Simulation summary

[GGA-PBE] intermetallic W₃Mo₅ in Pmmm, V_W⁰ (next to 6 Mo and 2 W), 32-site supercell: D(E) averaged from about 0.4 eV below to about 0.4 eV above EF = 0.601 states/eV per atom